First-principles data

At the r2SCAN level, Cr<sub>3</sub>CoAs<sub>4</sub> (space group P2/m) shows a mean Bader charge (Cr) of 0.95 e, a mean Bader charge (Co) of 0.26 e and a mean Bader charge (As) of -0.78 e. At the r2SCAN level, Ta<sub>2</sub>C (space group Pnnm) shows a mean Bader charge (Ta) of 1.04 e and a mean Bader charge (C) of -2.09 e. At the r2SCAN+rVV10 level, Rb<sub>2</sub>CeThS<sub>4</sub> (space group P2/m) shows a mean Bader charge (Rb) of 0.78 e, a mean Bader charge (Ce) of 1.77 e, a mean Bader charge (Th) of 2.22 e and a mean Bader charge (S) of -1.39 e. According to r2SCAN, CoNiSb6 (space group C2/m) has a mean Bader charge (Co) of -0.23 e, a mean Bader charge (Ni) of -0.25 e and a mean Bader charge (Sb) of 0.08 e. At the r2SCAN level, CuZn<sub>3</sub>InS<sub>5</sub> (space group P1) shows a mean Bader charge (Cu) of 0.53 e, a mean Bader charge (Zn) of 0.96 e, a mean Bader charge (In) of 1.34 e and a mean Bader charge (S) of -0.95 e. According to r2SCAN, Ba2Zn5Ga3 (space group P-4m2) has a mean Bader charge (Ba) of 1.21 e, a mean Bader charge (Zn) of -0.25 e and a mean Bader charge (Ga) of -0.39 e. According to r2SCAN, Fe<sub>3</sub>CoPt<sub>4</sub> (space group Pmma) has a mean Bader charge (Fe) of 0.81 e, a mean Bader charge (Co) of 0.51 e and a mean Bader charge (Pt) of -0.74 e. According to r2SCAN, LaY<sub>3</sub> (space group Cmcm) has a mean Bader charge (La) of 0.00 e and a mean Bader charge (Y) of 0.06 e. According to r2SCAN, LaCoIrP2 (space group I-4m2) has a mean Bader charge (La) of 1.52 e, a mean Bader charge (Co) of 0.24 e, a mean Bader charge (Ir) of -0.61 e and a mean Bader charge (P) of -0.58 e. At the r2SCAN+U level, CaScMo<sub>2</sub>O<sub>8</sub> (space group I-4) shows a mean Bader charge (Ca) of 1.63 e, a mean Bader charge (Sc) of 2.18 e, a mean Bader charge (Mo) of 2.70 e and a mean Bader charge (O) of -1.15 e. According to r2SCAN, Cr<sub>2</sub>RuC (space group R3m) has a mean Bader charge (Cr) of 1.02 e, a mean Bader charge (Ru) of -0.55 e and a mean Bader charge (C) of -1.49 e. At the r2SCAN level, LiCuNpS3 (space group Cmcm) shows a mean Bader charge (Li) of 0.93 e, a mean Bader charge (Cu) of 0.43 e, a mean Bader charge (Np) of 1.98 e and a mean Bader charge (S) of -1.11 e. According to r2SCAN+U, Li<sub>6</sub>Fe<sub>2</sub>O<sub>7</sub> (space group P-1) has a mean Bader charge (Li) of 0.89 e, a mean Bader charge (Fe) of 1.91 e and a mean Bader charge (O) of -1.31 e. According to r2SCAN+rVV10, Na3LaNp2Se6 (space group C2/m) has a mean Bader charge (Na) of 0.86 e, a mean Bader charge (La) of 1.82 e, a mean Bader charge (Np) of 1.79 e and a mean Bader charge (Se) of -1.33 e. At the r2SCAN+rVV10 level, Rb<sub>2</sub>TaBr<sub>4</sub>Cl<sub>2</sub> (space group C2/m) shows a mean Bader charge (Rb) of 0.87 e, a mean Bader charge (Ta) of 2.14 e, a mean Bader charge (Br) of -0.65 e and a mean Bader charge (Cl) of -0.64 e. At the r2SCAN+rVV10 level, NaSrInBr<sub>4</sub> (space group Imma) shows a mean Bader charge (Na) of 0.87 e, a mean Bader charge (Sr) of 1.61 e, a mean Bader charge (In) of 0.72 e and a mean Bader charge (Br) of -0.80 e.